ordered K$_{0.25}$Na$_{0.75}$NbO$_3$ (Im-3m, No. 229); DFT-r2SCAN (remark: doubtful: the cell and its end members may not have kept one structure); enthalpy of mixing ΔH$_{mix}$ from the Pm-3m end members KNbO$_3$ and NaNbO$_3$ 1.113 meV/atom